compound & space group & system & method & average DOS within approximately ±0.4 eV of the Fermi level [states/eV per atom] \\
\hline
Mn1 Nb1 V1 Zr1 & P4/mmm, tetragonal & 1 + 1 superlattice & r2SCAN & 0.926 \\